Simulation summary

At the PET-OMat-S (machine-learned potential) level, CCd2Na2Te (space group Pmm2, no. 25) shows a lowest optical-branch frequency at the BZ center (negative for an imaginary mode) of -35.41 1/cm.

At the GGA-PBEsol level, BiLi2NbS6 (space group R-3, no. 148) (in the unit cell of Li2TaNbS6) shows an avg. NN distance rNN of 2.377 angstrom and a mean distance between the bismuth site and the 6 closest atoms of 2.651 angstrom.

At the GGA-PBEsol level, delta-titanium mononitride shows a DOS within ~0.2 eV of EF of 0.406 states/eV per atom and a mean magnitude of the group velocity on the Fermi surface of 7.276 10⁵ m/s.

In experiments on SiC (β, cubic, F-43m), the formation enthalpy is -65.3 kJ/mol (298 K). According to SevenNet-0 (machine-learned potential), 51R-silicon carbide has an E_f of -0.28 eV atom⁻¹.

According to GGA-PBE, AsCaNi (space group I4_1md, no. 109) has an average volume per atom of 19.4 A^3/atom.

At the GGA-PBEsol level, wurtzite SiGe (space group P63mc) shows an elastic Debye temperature θD of 451.6 K.

At the SevenNet-l3i5 (machine-learned potential) level, B4Hf3NZr2 (space group R3m, no. 160) shows a shear modulus (VRH average) of 92.82 GPa, a Hill-averaged Young's modulus of 240.2 GPa, a single-crystal elastic constant C11 of 305.6 GPa, a single-crystal elastic constant C12 of 128.4 GPa, a single-crystal elastic constant C13 of 150.0 GPa and a single-crystal elastic constant C33 of 281.1 GPa.

At the GGA-PBE level, a sheet of MoS2 (+1.5% uniaxial strain in its plane, at right angles to a shortest lattice vector) shows an avg. NN distance rNN of 2.412 angstrom, a geometric thickness (center to center of the outermost atoms) of 3.113 angstrom, a shortest S nearest-neighbour distance of 2.412 angstrom, a first-shell S bond distance (max.) of 2.425 angstrom and an in-plane transverse strain of -0.348 %.

According to rigid-ion Morse (force field), ordered Sn0.75Si0.25O2 (space group P2/m, no. 10) (at 10 GPa) has an average volume per atom of 10.6 A^3/atom.

According to GGA-PBE, an isolated sheet of S4SnZr (in-plane strain: +0.5%, biaxial) has an avg. NN distance rNN of 2.578 angstrom, a geometric thickness (center to center of the outermost atoms) of 2.918 angstrom, a shortest S nearest-neighbour distance of 2.572 angstrom and a first-shell S bond distance (max.) of 2.655 angstrom.

According to RPBE, AgNi3In2 (space group P-6m2) has a theoretical energy gap of 0.00 eV.

According to GGA-PBEsol, CeGa3Pt (space group I-4m2, no. 119) has an average volume per atom of 18.3 A^3/atom.